DFT results

Within DFT (PBEsol), gold (Im-3m, no. 229) is found to have an average DOS within approximately ±0.2 eV of the Fermi level of 0.274 states/eV per atom and a mean carrier speed at the Fermi energy of 14.40 10⁵ m/s.
Within DFT (PBEsol), TaSi (Cmmm, no. 65) is found to have an average DOS within approximately ±0.2 eV of the Fermi level of 0.407 states/eV per atom and a mean carrier speed at the Fermi energy of 8.324 10⁵ m/s.